Simulation summary

Boltzmann equation in PET-MAD, on a structure that the potential relaxed and DFT didn't gives Mg2InSbO6 in R3 (temperature: 300) a mean lattice thermal conductivity κ_L at 300 K (BTE, machine learning potential) of 12.48 W/m·K, a phonon thermal conductivity in the direction of highest conductivity at 300 K from Boltzmann transport calculations with an ML potential of 12.74 W/m·K, a κ_L along the lowest-κ direction at 300 K (MLIP, BTE) of 12.35 W/m·K, a lattice thermal conductivity anisotropy ratio κ_max/κ_min at 300 K (BTE, machine-learned potential) of 1.03, an average lattice thermal conductivity without isotope scattering at 300 K from the Boltzmann transport equation with a machine-learned interatomic potential of 12.56 W/m·K and a MLIP-predicted mean relative line width of the phonon modes at 300 K from the Peierls-Boltzmann equation of 1.11 %.